We ran harmonic transition-state theory on rev-vdW-DF2 on cyclo[C(CH(CH3)2)CHCHC(CH3)(O)CHCH](ads) + O(ads) → cyclo[C(C(CH3)2)CHCHC(CH3)(O)CHCH](ads) + OH(ads) on Ru(10-11) (remark: this method missed its lab check on barriers; a lower path, on which other bonds change too, may exist; only an estimate, as no saddle converged) and found that its 200 °C forward rate constant per site at unit coverages, log10(k/s⁻¹) is -2.0, its 300 °C forward rate constant per site at unit coverages, log10(k/s⁻¹) is 0.6, its 400 °C forward rate constant per site at unit coverages, log10(k/s⁻¹) is 2.4 and its log₁₀(k_−1/s⁻¹), reverse step, per site with θ = 1 for each reacting adsorbate, T = 300 °C is 1.8. We ran harmonic transition-state theory on optB88-vdW//rev-vdW-DF2 on the decomposition of surface-bound H2O to surface-bound OH and H on Ir(211) with 1.8 coadsorbed CH2CHCH2 per nm² (1.09 nm² cell) (remark: the same calculation in rev-vdW-DF2 missed its lab check on clean surfaces' barriers) and found that its log10 of the forward rate constant in s⁻¹ at 200 °C is 9.2, its log10 of the forward rate constant in s⁻¹ at 300 °C is 9.8, its log10 of the forward rate constant in s⁻¹ at 400 °C is 10.2 and its log₁₀(k_−1/s⁻¹), reverse step, per site with θ = 1 for each reacting adsorbate, T = 300 °C is 2.9.